Computed values

Task: estimate the WC result for Cu2Al2S2TeSe (P1) (remark: doubtful: it includes the strain energy of another functional's geometry).
Answer: enthalpy of mixing ΔH_mix from the Cc end members CuAlSTe and CuAlSSe 9.192 meV/atom